DFT results

Task: estimate the r²SCAN result for PdV$_2$SrO$_8$ [P-3].
Answer: mean atomic volume 13 Å^3/atom

Task: estimate the PBEsol result for cubic BAs (+1.6% [110] uniaxial strain).
Answer: E$_{strain}$ 3.175 meV atom⁻¹ and uniaxial stress (tension positive) 4.675 GPa

Q: What does PBEsol give for AgRbTe [P4/nmm] (remark: doubtful)?
A: The hole effective mass (harmonic mean over directions) is 0.546 m_0.

Task: estimate the HSE06 result for ZnAg6Al [P-6m2].
Answer: DOS within ~0.2 eV of E$_F$ 0.260 states/eV per atom